DFT results

r²SCAN+rVV10 gives the etch step (*O)3Si(CH3) + HF(g) → (*O)2SiF(CH3) + *OH (HF breaking the Si-O back bond) on α-SiO₂ (cristobalite) (101) with 4.9 surface Si-CH₃ moieties per nm² (1.63 nm² cell) (remark: charges from the smooth valence density) a total QTAIM charge of the gas-derived atoms with the reaction products adsorbed of -0.17 e.